HSE06 predicts that a Ga atom (bonded to 3 N at 1.97 to 2.08 Å and 1 Ga at 2.67 Å; 1.8 Å from the defect's centre; 3.5 Å into the GaN from the interface at the Ga face (0001) of GaN) at an N vacancy (charge -1; 4.2 Å into the GaN from the interface at the Ga face (0001) of GaN) in a stack of pseudomorphic Al0.25Ga0.75N/GaN(0001) (remark: one small model of the interface; the alloy is an ordered stand-in) has a net charge on Ga from ground-state IAO population analysis of 0.54 e.